Computed values

orthorhombic potassium chlorate(VII)
functional: r2SCAN + SOC
valence spin splitting: 0.00 meV
valence spin splitting coefficient α: 0.00 eV Å
conduction spin splitting: 0.00 meV
conduction spin splitting coefficient α: 0.00 eV Å

KLa2NbO6 (C2/m)
functional: r2SCAN + SOC
valence spin splitting: 0.00 meV
valence spin splitting coefficient α: 0.00 eV Å
conduction spin splitting: 0.00 meV
conduction spin splitting coefficient α: 0.00 eV Å

C9H14N2O7 (P21)
functional: r2SCAN + SOC
valence spin splitting: 0.00 meV
conduction spin splitting: 0.00 meV

C24H14 (P21/c)
functional: r2SCAN + SOC
valence spin splitting: 0.00 meV
valence spin splitting coefficient α: 0.00 eV Å
conduction spin splitting: 0.00 meV
conduction spin splitting coefficient α: 0.00 eV Å

Cl6GeLi2Sn (R3)
functional: r2SCAN + SOC
valence spin splitting: 7 meV
conduction spin splitting: 36 meV
conduction spin splitting coefficient α: 0.29 eV Å

CSY2 (R-3m)
functional: r2SCAN + SOC
valence spin splitting: 0.00 meV
valence spin splitting coefficient α: 0.00 eV Å
conduction spin splitting: 0.00 meV
conduction spin splitting coefficient α: 0.00 eV Å

K2Re3S6 (C2/c)
functional: r2SCAN + SOC
valence spin splitting: 0.00 meV
valence spin splitting coefficient α: 0.00 eV Å
conduction spin splitting: 0.00 meV
conduction spin splitting coefficient α: 0.00 eV Å

MoS2 (P-6m2)
functional: r2SCAN + SOC
valence spin splitting: 0.00 meV
conduction spin splitting: 3 meV

KTlCdGeTe4 (I222)
functional: r2SCAN + SOC
valence spin splitting: 34 meV
conduction spin splitting: 36 meV

BAsO3 (P21/c)
functional: r2SCAN + SOC
valence spin splitting: 0.00 meV
valence spin splitting coefficient α: 0.00 eV Å
conduction spin splitting: 0.00 meV
conduction spin splitting coefficient α: 0.00 eV Å

barium thiosilicate (Ba2SiS4) (P21/m)
functional: r2SCAN + SOC
valence spin splitting: 0.00 meV
valence spin splitting coefficient α: 0.00 eV Å
conduction spin splitting: 0.00 meV
conduction spin splitting coefficient α: 0.00 eV Å

Se3Sr (Pc)
functional: r2SCAN + SOC
valence spin splitting: 4 meV
valence spin splitting coefficient α: 0.12 eV Å
conduction spin splitting: 0.00 meV
conduction spin splitting coefficient α: 0.29 eV Å

Na3O12Pa4Rb (Im-3)
functional: r2SCAN + SOC
valence spin splitting: 0.00 meV
valence spin splitting coefficient α: 0.00 eV Å
conduction spin splitting: 0.00 meV
conduction spin splitting coefficient α: 0.00 eV Å

GeNaO5Sb (C2/c)
functional: r2SCAN + SOC
valence spin splitting: 0.00 meV
valence spin splitting coefficient α: 0.00 eV Å
conduction spin splitting: 0.00 meV
conduction spin splitting coefficient α: 0.00 eV Å

Br6IrNaRb2 (P-3m1)
functional: r2SCAN + SOC
valence spin splitting: 0.00 meV
valence spin splitting coefficient α: 0.00 eV Å
conduction spin splitting: 0.00 meV
conduction spin splitting coefficient α: 0.00 eV Å

BiHgSbS4 (C2/m)
functional: r2SCAN + SOC
valence spin splitting: 0.00 meV
valence spin splitting coefficient α: 0.00 eV Å
conduction spin splitting: 0.00 meV
conduction spin splitting coefficient α: 0.00 eV Å

NaAu(IO3)4 (P21/c)
functional: r2SCAN + SOC
valence spin splitting: 0.00 meV
valence spin splitting coefficient α: 0.00 eV Å
conduction spin splitting: 0.00 meV
conduction spin splitting coefficient α: 0.00 eV Å

LiN3Ti2 (Immm)
functional: r2SCAN + SOC
valence spin splitting: 0.00 meV
valence spin splitting coefficient α: 0.00 eV Å
conduction spin splitting: 0.00 meV
conduction spin splitting coefficient α: 0.00 eV Å

Cs2SnP2Se6 (P21/c)
functional: r2SCAN + SOC
valence spin splitting: 0.00 meV
valence spin splitting coefficient α: 0.00 eV Å
conduction spin splitting: 0.00 meV
conduction spin splitting coefficient α: 0.00 eV Å

BaNbO6Pa (P-31c)
functional: r2SCAN + SOC
valence spin splitting: 0.00 meV
valence spin splitting coefficient α: 0.00 eV Å
conduction spin splitting: 0.00 meV
conduction spin splitting coefficient α: 0.00 eV Å

Pt2Sb2ScY (Pm)
functional: r2SCAN + SOC
valence spin splitting: 0.00 meV
valence spin splitting coefficient α: 0.06 eV Å
conduction spin splitting: 12 meV
conduction spin splitting coefficient α: 0.21 eV Å

KAc2Cl7 (R-3m)
functional: r2SCAN + SOC
valence spin splitting: 0.00 meV
valence spin splitting coefficient α: 0.00 eV Å
conduction spin splitting: 0.00 meV
conduction spin splitting coefficient α: 0.00 eV Å

H8LaN4Na (Cc)
functional: r2SCAN + SOC
valence spin splitting: 13 meV
conduction spin splitting: 0.00 meV

Br2I4Rb2Te (C2/m)
functional: r2SCAN + SOC
valence spin splitting: 0.00 meV
valence spin splitting coefficient α: 0.00 eV Å
conduction spin splitting: 0.00 meV
conduction spin splitting coefficient α: 0.00 eV Å